formula  symmetry  system  method  remark  surface energy σ [J/m2]
triclinic As3Ga3InP(010)  P1  6.0 Å film  PET-OMat-S (machine-learned potential)  -  0.55
tetragonal AuBa2(100)  I4/mcm  7.8 Å film  r²SCAN  -  0.23
cubic AgAl(001)  Fd-3m  10.0 Å film  HISS  doubtful: it includes the strain energy of another functional's geometry  1.07
hexagonal AlCoTi(10-10)  P63/mmc  7.2 Å film  SevenNet-l3i5 (machine-learned potential)  -  2.26
orthorhombic SrZn3(100)  Pmmn  6.4 Å film  PET-OMAD-S (machine-learned potential)  -  0.64
Ti3Cu2O  P4132  (001) surface, 5.0 Å film  r²SCAN  -  2.22
monoclinic Br4I2K2Ti(001)  C2/m  6.2 Å film  TPSS  doubtful: it includes the strain energy of another functional's geometry  0.03
monoclinic Hg2ORb4(010)  C2/m  10.7 Å film  HSE  doubtful: it includes the strain energy of another functional's geometry  0.14
CdTe  Pbca  (100) surface, 7.8 Å film  PET-OMat-S+D3(BJ) (machine-learned potential)  -  0.19
tetragonal InPdTiZr(110)  P4mm  8.5 Å film  PET-MAD-S 1.6 (machine-learned potential)  -  1.43
HfVGa  P4/nmm  (100) surface, 9.2 Å film  PET-MAD-S 1.6 (machine-learned potential)  -  2.44
BaSr2RhO5  Immm  (010) surface, 5.9 Å film  r²SCAN  -  1.37
tetragonal Ag4Au(101)  I4/mmm  8.5 Å film  MS-B86bl  doubtful: it includes the strain energy of another functional's geometry  0.97
trigonal N3ScY2(11-20)  P-3m1  5.0 Å film  DFT-LDA  doubtful: it includes the strain energy of another functional's geometry  2.91
monoclinic AgFe2S3(010)  P21/c  9.2 Å film  GGA-PBEsol  doubtful  0.44
tetragonal AsGaIn2Sb2(100)  I-4m2  11.0 Å film  r2SCAN+D3(BJ)  doubtful: it includes the strain energy of another functional's geometry  0.62
tetragonal Ir5Rh4(001)  I4/mmm  5.7 Å film  r²SCAN  -  2.95
trigonal HfNi3Zn2(10-10)  P-3m1  3.6 Å film  HSE  doubtful: it includes the strain energy of another functional's geometry  1.77
tetragonal Au2CuTa(110)  P4mm  8.1 Å film  MS-PBEl  doubtful: it includes the strain energy of another functional's geometry  1.66
Mg3La4Co2  P2/m  (110) surface, 6.6 Å film  HSE  doubtful: it includes the strain energy of another functional's geometry  0.90
tetragonal Mo4PtTa5(110)  P4/mmm  4.6 Å film  r2SCAN+SOC  doubtful: it includes the strain energy of another functional's geometry  2.71
ZrNiBi  F-43m  (110) surface, 4.4 Å film  r2SCAN+rVV10  -  1.30
monoclinic GaLa3Si(010)  P21/m  9.7 Å film  MS1  doubtful: it includes the strain energy of another functional's geometry  0.86
AlSnS2  R-3m  (11-20) surface, 8.6 Å film  SCAN+rVV10  doubtful: it includes the strain energy of another functional's geometry  0.62